- Cs₂AuI (space group Fm3̄m): GGA-PBEsol electron effective mass 0.35 m_e